DFT results

Task: estimate the SevenNet-l3i5 (machine-learned potential) result for Rb4AgFeF8 (space group C2/m, no. 12) (uniaxially strained by -1% along [010]) (remark: not the ground state).
Answer: E(ε) − E(0) 0.406 meV atom⁻¹ and σ (uniaxial, tension positive) -0.669 GPa